First-principles data

Task: estimate the r2SCAN+U result for monoclinic Fr$_{2}$LiCoF$_{6}$ (C2/m).
Answer: zz component of the Li electric-field-gradient tensor in its principal axis system 0.156 ×10²¹ V/m², Li quadrupolar asymmetry parameter η$_{Q}$ 0.56, Li quadrupolar coupling magnitude 0.151 MHz and highest ν$_{NQR}$(Li) 0.079 MHz

Task: estimate the r2SCAN+U result for monoclinic K$_{3}$MgPu$_{2}$O$_{9}$ (Cm).
Answer: zz component of the Mg electric-field-gradient tensor in its principal axis system 0.148 ×10²¹ V/m², Mg quadrupolar asymmetry parameter η$_{Q}$ 0.63, Mg quadrupolar coupling magnitude 0.711 MHz and highest ν$_{NQR}$(Mg) 0.200 MHz

Q: What does r2SCAN+rVV10 give for monoclinic LiTlPbCl$_{4}$ (P2$_{1}$/m)?
A: The zz component of the Pb electric-field-gradient tensor in its principal axis system is 14.0 ×10²¹ V/m² and the Pb quadrupolar asymmetry parameter η$_{Q}$ is 0.46.

Task: estimate the r2SCAN+rVV10 result for orthorhombic CsNaPtP$_{2}$ (Cmcm).
Answer: zz component of the Cs electric-field-gradient tensor in its principal axis system -7.43 ×10²¹ V/m², Cs quadrupolar asymmetry parameter η$_{Q}$ 0.51, Cs quadrupolar coupling magnitude 0.616 MHz, highest ν$_{NQR}$(Cs) 0.128 MHz, zz component of the Na electric-field-gradient tensor in its principal axis system -0.90 ×10²¹ V/m² and Na quadrupolar asymmetry parameter η$_{Q}$ 0.15

Q: What does r²SCAN give for tetragonal ordered ScSe$_{0.8}$S$_{0.2}$ (I4/m)?
A: The zz component of the Se electric-field-gradient tensor in its principal axis system is 2.02 ×10²¹ V/m², the Se quadrupolar asymmetry parameter η$_{Q}$ is 0.12, the zz component of the S electric-field-gradient tensor in its principal axis system is 2.55 ×10²¹ V/m², the S quadrupolar asymmetry parameter η$_{Q}$ is 0.00, the S quadrupolar coupling magnitude is 4.28 MHz and the highest ν$_{NQR}$(S) is 2.14 MHz.

Q: What does r2SCAN+rVV10 give for triclinic C$_{18}$H$_{18}$INOS (P$\bar{1}$)?
A: The zz component of the O electric-field-gradient tensor in its principal axis system is 16.6 ×10²¹ V/m², the O quadrupolar asymmetry parameter η$_{Q}$ is 0.58, the O quadrupolar coupling magnitude is 10.3 MHz, the highest ν$_{NQR}$(O) is 2.92 MHz, the zz component of the N electric-field-gradient tensor in its principal axis system is -5.40 ×10²¹ V/m² and the N quadrupolar asymmetry parameter η$_{Q}$ is 0.19.

Q: What does r²SCAN give for orthorhombic Sc$_{3}$GaO (Cmcm)?
A: The zz component of the Ga electric-field-gradient tensor in its principal axis system is 9.59 ×10²¹ V/m², the Ga quadrupolar asymmetry parameter η$_{Q}$ is 0.35, the Ga quadrupolar coupling magnitude is 39.7 MHz, the highest ν$_{NQR}$(Ga) is 20.2 MHz, the zz component of the O electric-field-gradient tensor in its principal axis system is 1.25 ×10²¹ V/m² and the O quadrupolar asymmetry parameter η$_{Q}$ is 0.17.

Task: estimate the r2SCAN+U result for hexagonal PbNi$_{6}$Mn$_{2}$Te$_{3}$O$_{18}$ (P6$_{3}$/m).
Answer: zz component of the Pb electric-field-gradient tensor in its principal axis system 22.6 ×10²¹ V/m², Pb quadrupolar asymmetry parameter η$_{Q}$ 0.00, zz component of the Ni electric-field-gradient tensor in its principal axis system -2.08 ×10²¹ V/m², Ni quadrupolar asymmetry parameter η$_{Q}$ 0.39, Ni quadrupolar coupling magnitude 8.14 MHz and highest ν$_{NQR}$(Ni) 4.17 MHz

Q: What does r²SCAN give for TiPd2In2 (Pmmn)?
A: The zz component of the Ti electric-field-gradient tensor in its principal axis system is -3.78 ×10²¹ V/m², the Ti quadrupolar asymmetry parameter η$_{Q}$ is 0.68, the Ti quadrupolar coupling magnitude is 22.6 MHz and the highest ν$_{NQR}$(Ti) is 4.60 MHz.

Q: What does r²SCAN give for rhombohedral K$_{2}$InGaF$_{6}$ (R$\bar{3}$)?
A: The zz component of the K electric-field-gradient tensor in its principal axis system is 1.13 ×10²¹ V/m², the K quadrupolar asymmetry parameter η$_{Q}$ is 0.00, the K quadrupolar coupling magnitude is 1.64 MHz, the highest ν$_{NQR}$(K) is 0.822 MHz, the zz component of the In electric-field-gradient tensor in its principal axis system is 2.21 ×10²¹ V/m² and the In quadrupolar asymmetry parameter η$_{Q}$ is 0.00.

Task: estimate the r²SCAN result for monoclinic PaGeO$_{4}$Cl (C2/m).
Answer: zz component of the Pa electric-field-gradient tensor in its principal axis system -22.8 ×10²¹ V/m², Pa quadrupolar asymmetry parameter η$_{Q}$ 0.28, zz component of the Ge electric-field-gradient tensor in its principal axis system 5.67 ×10²¹ V/m², Ge quadrupolar asymmetry parameter η$_{Q}$ 0.08, Ge quadrupolar coupling magnitude 26.9 MHz and highest ν$_{NQR}$(Ge) 4.47 MHz

Task: estimate the r2SCAN+U result for CrSnRuO6 (P42nm).
Answer: zz component of the Ru electric-field-gradient tensor in its principal axis system 4.78 ×10²¹ V/m², Ru quadrupolar asymmetry parameter η$_{Q}$ 0.61, Ru quadrupolar coupling magnitude 53.1 MHz and highest ν$_{NQR}$(Ru) 15.0 MHz

Task: estimate the r2SCAN+U result for monoclinic NaCa$_{2}$PuBr$_{8}$ (P2/m).
Answer: zz component of the Na electric-field-gradient tensor in its principal axis system -0.25 ×10²¹ V/m², Na quadrupolar asymmetry parameter η$_{Q}$ 0.51, Na quadrupolar coupling magnitude 0.634 MHz, highest ν$_{NQR}$(Na) 0.330 MHz, zz component of the Ca electric-field-gradient tensor in its principal axis system -0.67 ×10²¹ V/m² and Ca quadrupolar asymmetry parameter η$_{Q}$ 0.45

Task: estimate the r2SCAN+rVV10 result for K3GeSe3 (C2/m).
Answer: zz component of the Ge electric-field-gradient tensor in its principal axis system -4.12 ×10²¹ V/m², Ge quadrupolar asymmetry parameter η$_{Q}$ 0.06, Ge quadrupolar coupling magnitude 19.5 MHz and highest ν$_{NQR}$(Ge) 3.25 MHz

Task: estimate the r²SCAN result for cubic Nb$_{6}$SbTe (Pm$\bar{3}$).
Answer: zz component of the Nb electric-field-gradient tensor in its principal axis system 2.15 ×10²¹ V/m², Nb quadrupolar asymmetry parameter η$_{Q}$ 0.97, Nb quadrupolar coupling magnitude 16.6 MHz, highest ν$_{NQR}$(Nb) 2.54 MHz, zz component of the Sb electric-field-gradient tensor in its principal axis system 0.00 ×10²¹ V/m² and zz component of the Te electric-field-gradient tensor in its principal axis system 0.00 ×10²¹ V/m²

Q: What does r2SCAN+rVV10 give for orthorhombic CsTl$_{2}$Bi (Pmmn)?
A: The zz component of the Cs electric-field-gradient tensor in its principal axis system is 2.33 ×10²¹ V/m², the Cs quadrupolar asymmetry parameter η$_{Q}$ is 0.42, the Cs quadrupolar coupling magnitude is 0.193 MHz, the highest ν$_{NQR}$(Cs) is 0.041 MHz, the zz component of the Tl electric-field-gradient tensor in its principal axis system is -11.2 ×10²¹ V/m² and the Tl quadrupolar asymmetry parameter η$_{Q}$ is 0.42.